Computed values

In the lab, SnS2 (phase not stated) shows a work function of 4.81 eV (single crystal, 300 K, slight surface contamination, photoemission). Within PW91, the (110) facet of tin(IV) sulfide (Pa-3) (9.0 Å film) is found to have a work function of 5.46 eV.